baddeleyite (zirconia), V(O)-V(O) pair, charge -1, spin 1/2, on the O site with 4 Zr at a mean 2.21 Å and the O site with 4 Zr at a mean 2.21 Å, about Ci symmetry, nucleus: Zr with 7 O at 2.03 to 2.29 Å, 3.93 Å from the atom with the most spin, mean of 2 alike / DD-PBE0 on HSE06 geometries (remark: hardly checked against measurements for such a metal; much of the isotropic part may be the PAW potential's error; the isotropic part is numerically unsure by about 3 MHz; the orbital term is left out, and may be large; the isotropic part lacks core polarization) / isotropic ⁹¹Zr hyperfine coupling a: -2.56 MHz
diamond cubic silicon, Zr(i), charge +2, spin 1, about C3v symmetry, nucleus: Zr with 10 Si at 2.52 to 2.85 Å, part of the defect and with the most spin / DD-PBE0 on HSE06 geometries (remark: hardly checked against measurements for such a metal; much of the isotropic part may be the PAW potential's error; the isotropic part is numerically unsure by about 3 MHz; the orbital term is left out, and may be large; the isotropic part lacks core polarization) / isotropic ⁹¹Zr hyperfine coupling a: 26.2 MHz